Calculated properties

PBEsol gives Pd3Co3Fe [Imm2] (remark: without LO-TO splitting) a highest-frequency Γ mode without LO–TO splitting of 266 cm^-1.
r²SCAN+D3(BJ)-ATM gives a neutral Zn vacancy (site 4 of 6) in Mg3Zn8Ga [Cm] (36-atom cell) a density of states within about 0.4 eV of the Fermi energy of 0.275 states/eV per atom.
PBEsol predicts that neutral Al_P (next to 4 Al) in Al5GaN4P2 [P3m1] (vs. pure elements, 36 atoms/cell) has a ΔE_f of 2.05 eV.
LDA gives a neutral Bi interstitial in ikunolite (Bi4S3) [R-3m] (28-atom cell) a density of states within about 0.4 eV of the Fermi energy of 0.216 states/eV per atom.
SevenNet-0 (machine-learned potential) predicts that Na_Ni (14-fold site) in Ni4Ti3 [R-3] (1 of 16 replaced) has a substitution energy E_sub of 2.46 eV.
PBEsol gives In5Cu10B5As2S18 [P1] (dopants far apart) a binding energy E_b of the defect pair (negative for attraction) of -0.062 eV.
PBEsol gives the (110) surface of Ga2GeS [I-42d] (15.8 Å film) a γ_surf of 0.64 J m-2.
r²SCAN predicts that SnVWMoS8 [Cm] has a magnetic moment per atom of 0.10 μ_B/atom.
HSE06+D3(BJ) predicts that neutral Vac_Se (site 1 of 3) in Mo4S4Se3Te [Cm] (vs. pure elements, 24 atoms/cell) (remark: doubtful: it includes the strain energy of another functional's geometry) has a ΔE_f of 3.72 eV.
PBEsol predicts that a (010)-oriented Mo6WNb3 surface [P21/m] (thickness t = 4.5 Å) has a density of states within about 0.2 eV of the Fermi energy of 1.296 states/eV per atom.
PBEsol gives GaIrFeHf [F-43m] a density of states within about 0.2 eV of the Fermi energy of 0.147 states/eV per atom, a modulus of rigidity (Hill average) of 101.4 GPa, a Hill Young's modulus E_H of 263.7 GPa, a stiffness matrix element C11 of 339.1 GPa, a stiffness matrix element C12 of 161.2 GPa and a stiffness matrix element C44 of 110.6 GPa.
SevenNet-0+D3(BJ) (machine-learned potential) predicts that neutral Vac_Mg in AlGa3Mg2O8 [C2/m] (vs. pure elements, 28 atoms/cell) has a ΔE_f of 9.08 eV.
r²SCAN gives the (11-20) surface of FeNiGe [P63/mmc] (8.0 Å film) (remark: not the ground state) an electron work function of 4.75 eV.
optB88-vdW gives W3Mo2S7Se3 [Cm] a V/N of 19.2 A^3/atom.
HISS predicts that InPd2RhSc4 [R-3m] has a density of states within about 0.4 eV of the Fermi energy of 0.399 states/eV per atom.
BEEF-vdW predicts that a (001)-oriented Co4Rh surface [I4/mmm] (thickness t = 8.7 Å) has a magnetic moment per atom of 1.54 μ_B/atom.
r²SCAN predicts that Rh2CaGe2 [I4/mmm] has a density of states within about 0.2 eV of the Fermi energy of 0.292 states/eV per atom.
When undoped AgAlS2 (chalcopyrite, I-42d) is measured, the band gap is 3.13 eV. HSE06 predicts that Zn_Ag in silver aluminium sulfide [P3m1] (1 of 9 replaced) has a computed width of the largest electronic gap close to E_F of 2.695 eV and a computed energy of the lowest unoccupied state relative to the highest occupied state of 0.000 eV.
PET-OMAD-S (machine-learned potential) gives Al2Ga2InP5 [I-4m2] a V/N of 21.2 A^3/atom.
PBEsol gives the (11-20) surface of Ni2CuAl5 [R3m] (5.6 Å film) an electron work function of 4.34 eV.
AK13 predicts that NaFeSe2O8 [C2/m] has a total spin magnetic moment of the cell of 15 μB and a highest spin magnetic moment among all atomic sites of 4.160 μB.
HSE06+D3 gives a two-dimensional crystal of InSiTe3 [P-31m] (2 ML) an ionization potential of 5.61 eV.
rVV10 gives Rh_Se (site 1 of 3) in hafnium triselenide [P21/m] (1 of 24 replaced) a substitution energy E_sub of 1.54 eV.
PET-OMat-S (machine-learned potential) predicts that AgPdSrSi2 [I-4m2] has a modulus of rigidity (Hill average) of 41.95 GPa, a Hill Young's modulus E_H of 107.7 GPa, a stiffness matrix element C11 of 138.5 GPa, a stiffness matrix element C12 of 38.99 GPa, a stiffness matrix element C13 of 62.60 GPa and a stiffness matrix element C33 of 147.8 GPa.